When the reaction Al(C2H5)Cl2* → AlCl2* + C2H5* on Al-terminated NiAl(100) is calculated with RPBE//rev-vdW-DF2, the energy barrier for the surface reaction from the adsorbed initial state is 0.72 eV and the transition-state energy relative to the gas-phase reactant is -0.98 eV. When the conversion of adsorbed CH3CH2OH to adsorbed CH2CH2OH plus adsorbed hydrogen on Ru(0001) covered beforehand by 1.3 hfac per nm² (1.59 nm² cell, hfac: hexafluoroacetylacetonate) is calculated with rev-vdW-DF2 (remark: this method missed its lab check on clean surfaces' barriers), the energy barrier for the surface reaction from the adsorbed initial state is 0.77 eV and the reverse barrier height, Eb,rev, from products at infinite separation on the surface is 0.91 eV. When the reaction Rh(acac)(cod)* → Rh(cod)* + acac* on Rh(111) precovered with 4.5 C2H5 per nm² (1.57 nm² cell, acac: acetylacetonate, cod: 1,5-cyclooctadiene) is calculated with optB88-vdW//rev-vdW-DF2 (remark: the same calculation in rev-vdW-DF2 missed its lab check on clean surfaces' barriers; the barrier may be too high, as the path starts above the reactants' lowest state), the energy barrier for the surface reaction from the adsorbed initial state is 1.70 eV and the transition-state energy relative to the gas-phase reactant is 0.63 eV. When the reaction cyclo[CH2CH2CH2CH2CH2CH]* → cyclo[CH2CH2CH2CH2CHCH]* + H* on Ir(100) is calculated with rev-vdW-DF2 (remark: this method missed its lab check), the energy barrier for the surface reaction from the adsorbed initial state is 0.34 eV. We ran rev-vdW-DF2 on Al(C2H5)Cl2* dissociation into AlCl2* and C2H5* on the Al/Ru-terminated RuAl(110) surface (remark: this method missed its lab check) and found that its energy barrier for the surface reaction from the adsorbed initial state is 0.41 eV and its transition-state energy relative to the gas-phase reactant is -1.96 eV. We ran r2SCAN+rVV10//rev-vdW-DF2 on the reaction Al(hfac)I* → Al(hfac)* + I* on Al/Cu-terminated θ-CuAl2(101) (hfac: hexafluoroacetylacetonate) (remark: the same calculation in rev-vdW-DF2 missed its lab check) and found that its energy barrier for the surface reaction from the adsorbed initial state is 0.22 eV. When Al(C2H5)Cl* dissociating to AlCl* + C2H5* on Al/Cu-terminated η2 CuAl(001) in the b < c < a axis convention is calculated with RPBE//rev-vdW-DF2, the energy barrier for the surface reaction from the adsorbed initial state is 0.66 eV. We ran rev-vdW-DF2 on N2H4* dissociation to NH2NH* + H* on I/Mo(110) with 6.2 I atoms/nm² (lateral cell area: 1.12 nm²) (remark: this method missed its lab check on clean surfaces' barriers) and found that its energy barrier for the surface reaction from the adsorbed initial state is 0.76 eV, its reverse barrier height, Eb,rev, from products at infinite separation on the surface is 1.75 eV and its change in transition-state energy from the clean surface, with both energies relative to the gas is 0.79 eV.